| Crystal | System | Method | Remark | Change in apparent activation energy relative to the clean surface, both measured from the gas phase [eV] |
|---|---|---|---|---|
| bond scission CH3CH2I(a) → CH2CH2I(a) + H(a) on Mo(110) with an ethylbenzene adlayer of 1.7 molecules/nm² | 1.75 nm² cell, PhEt: ethylbenzene | rev-vdW-DF2 | this method missed its lab check on clean surfaces' barriers; the layer rearranges into a higher form than its reference, and a lower one may exist; the search may have missed a lower arrangement of the layer; the clean surface's value is doubtful; the saddle is mainly another motion than the bond's breaking; a reactant or product has no intact minimum; the clean surface's cell may differ in width; further bonds break past the saddle | 0.32 |
| reaction AlH3(N(CH3)3)* → AlH3* + N(CH3)3* on Rh(111) precovered with 1.9 acac per nm² | 1.57 nm² cell, acac: acetylacetonate | rev-vdW-DF2 | this method missed its lab check on clean surfaces' barriers; the barrier may be too high, as the path starts above the reactants' lowest state; the clean surface was searched harder than the layer; only an estimate, as no saddle converged; the clean surface's cell may differ in width | 1.04 |
| Ru(acac)2(CO)2* → Ru(acac)(CO)2* + acac* step on Ru(10-15) with 5.9 O per 100 Å² preadsorbed | 1.69 nm² cell, acac: acetylacetonate | rev-vdW-DF2 | this method missed its lab check on clean surfaces' barriers; the layer rearranges into a higher form than its reference, and a lower one may exist; the search may have missed a lower arrangement of the layer; the clean surface was searched harder than the layer; DFT didn't follow the whole path; the clean surface's value is doubtful; it binds differently on the clean surface | 2.52 |
| reaction Ir(MeCp)(cod)* → Ir(cyclo[C(CH2)CHCHCHCH])(cod)* + H* on Ir(211) precovered with 7.7 O per nm² | 1.82 nm² cell, cod: 1,5-cyclooctadiene | rev-vdW-DF2 | this method missed its lab check on clean surfaces' barriers; it binds differently on the clean surface | 2.58 |